Computed values

[r2SCAN] La2Au4ZnBi in P-3m1: shear modulus = 19.2 GPa, Young's modulus = 53.2 GPa, Poisson ratio = 0.39, density = 11.6 g/cm³, hydrostatic bulk modulus = 79.7 GPa, universal anisotropy index = 1.0
[r2SCAN] NbCoSi in Pnma: shear modulus = 141 GPa, Young's modulus = 353 GPa, Poisson ratio = 0.25, density = 7.55 g/cm³, hydrostatic bulk modulus = 235 GPa, universal anisotropy index = 0.18